Computed values

formula; symmetry; theory; highest spin magnetic moment among all atomic sites [μB]
monoclinic Li3Mn4NiO8; C2/m, monoclinic; r2SCAN meta-GGA; 4.260